Computed values

Formula & Space group & Functional & Result \\
\hline
C$_{23}$H$_{14}$O$_3$ & P$\bar{1}$ & r²SCAN+rVV10 shifted to the HSE06 gap & principal refractive index at 589 nm (8° from a) 1.77; index of refraction at 39° to the b-axis for a wavelength of 589 nm 1.98; index of refraction at 589 nm for light polarized 20° from the c-axis 2.11 \\
CeO(SeO$_4$) & C2/c & r²SCAN shifted to the HSE06 gap & n$_b$(589 nm) 1.74; refractive index at 589 nm normal to the bc plane 1.74; refractive index for 589 nm light polarised parallel to the c-axis 2.03 \\